First-principles data

compound, space group, system, method, "isotropic principal value of the elastic dipole (positive if it expands the crystal) (charge +1, Fermi level at the valence band top) [eV]"
diamond cubic Si, Fd-3m, "Te on a lattice site (TeSi), lowest-energy configuration for each charge state", r2SCAN, 7.7